At the HSE level, HfSeBr2 (space group R3m) shows a calculated E_g (direct) of 2.989 eV and a hole conductivity effective mass (directional harmonic mean) of 2.547 mₑ.
At the HSE03 level, Cs4SnPb3Br12 (space group I4/m) shows a calculated E_g (direct) of 1.955 eV.
At the r²SCAN level, RbTlCu4Cl4I2 (space group Pm) shows a calculated E_g (direct) of 2.658 eV.
According to LDA, C5H5FIN (space group P21/m) has a calculated E_g (direct) of 1.992 eV.
At the r2SCAN0 level, CdHfF6 (space group R-3) shows a calculated E_g (direct) of 9.742 eV.
According to HISS, Ge4Si7C (space group P3m1) (-1.5% biaxial strain in the (0001) plane) has a calculated E_g (direct) of 0.307 eV, an elastic strain energy of 6.425 meV/atom and an average in-plane stress (tensile positive) of -3.707 GPa.
At the revTPSS level, C4H6Cl10Sn4 (space group P-1) shows a calculated E_g (direct) of 3.137 eV.
At the r²SCAN level, Ca4GeTe2S3 (space group C2) (-2.4% uniaxial strain along [100], other dimensions held) shows a calculated E_g (direct) of 2.178 eV.
According to LDA+SOC, Cu2GaAlTe2Se2 (space group C2) has a calculated E_g (direct) of 0.212 eV.
According to HSE12s, wurtzite indium monoantimonide (+2.4% uniaxial strain along [0001]) has a calculated E_g (direct) of 0.240 eV. Experimentally, unstrained InSb (zincblende, F-43m) has a band gap of 0.17 eV (300 K).
According to HSEsol, C7H8O2Te (space group P-1) (-0.75% uniaxial strain along [010]) has a calculated E_g (direct) of 2.949 eV.
According to r²SCAN, Rb3KZn2Pb2 (space group Pm) (-1.5% biaxial strain in the (001) plane) has a calculated E_g (direct) of 0.654 eV.
According to HSE, BaCa3O4 (space group Cmmm) has a calculated E_g (direct) of 4.393 eV.
At the HSE level, InPbGaF6 (space group P312) shows a calculated E_g (direct) of 4.317 eV and a median optical transition energy E_med of 8.309 eV.
According to B1WC, SO2 (sulfur(IV) oxide) (space group Aea2) (+1% uniaxial strain along [010]) has a calculated E_g (direct) of 4.995 eV.
According to BEEF-vdW, YbGaO3 (space group Pnma) (remark: 4f levels left out) has a calculated E_g (direct) of 4.036 eV.
According to HSE, HfSn2PtSe8 (space group P3m1) has a calculated E_g (direct) of 1.642 eV.
According to HSE12, Li3AcAs2 (space group P-3m1) has a calculated E_g (direct) of 1.673 eV and a hole conductivity effective mass (directional harmonic mean) of 0.350 mₑ.
According to revPBE0, InGaP2 (space group P3m1) has a calculated E_g (direct) of 2.113 eV. As measured, Ga0.5In0.5P (alloy, F-43m) has a band gap of 1.9 eV (298 K, direct, random alloy (disordered Ga/In)).
According to optB88-vdW, Ag2MgSiO4 (space group I-4) (at 2 GPa) has a calculated E_g (direct) of 1.182 eV.
At the HSE12 level, C4H16B5NO11 (space group P1) (+1.5% biaxial strain in the (001) plane, other dimensions held) shows a calculated E_g (direct) of 7.705 eV.
According to HSE12, chalcopyrite magnesium germanium diphosphide (+3% biaxial strain in the (001) plane, other dimensions held) has a calculated E_g (direct) of 2.322 eV and a median optical transition energy E_med of 5.130 eV. Experimentally, unstrained MgGeP2 (sphalerite, F-43m) has a band gap of 2.0 eV.
According to LAK, Y2TaNbN4O2 (space group Pm) has a calculated E_g (direct) of 2.951 eV.
According to M06-SX, SrO2 (space group C2/c) has a calculated E_g (direct) of 5.947 eV.
At the evGW@r2SCAN level, MgCu2SnS4 (space group P-42m) shows a calculated E_g (direct) of 0.946 eV. In experiments on MgCu2SnS4 (I-42m), the band gap is 1.6 eV.
At the r2SCAN+D3(BJ) level, C5H5BrClN (space group Pca21) (at 1 GPa) shows a calculated E_g (direct) of 3.078 eV.
According to PBE0, MgZrF6 (magnesium fluorozirconate) (space group P4/mmm) has a calculated E_g (direct) of 3.077 eV.
At the HSE level, Na2AgTlF6 (space group R3) shows a calculated E_g (direct) of 2.973 eV.
According to LDA, HfTe2 (hafnium(IV) telluride) (space group I-42d) (on the lattice of GeTe2) has a calculated E_g (direct) of 0.844 eV.
At the DD-r2SCANH level, C6H2B2Cl2Se4 (space group P-1) (-3% biaxial strain in the (001) plane, other dimensions held) shows a calculated E_g (direct) of 4.889 eV.
At the HSE level, AlLu2TaO7 (space group Cmcm) shows a calculated E_g (direct) of 3.338 eV.
At the HSE level, hexagonal disodium carbonate (-1.5% biaxial strain in the (0001) plane) shows a calculated E_g (direct) of 4.954 eV, an elastic strain energy of 2.379 meV/atom and an average in-plane stress (tensile positive) of -2.091 GPa.